Al4CO4 in Cmc21, +2.25% shear, axes [010] and [100]; DFT (LDA); computed energy band gap 3.75 eV
SSe7Sn3Zr in Cm; SCAN+rVV10 (remark: doubtful: it includes the strain energy of another functional's geometry); heat of formation -0.64 eV atom⁻¹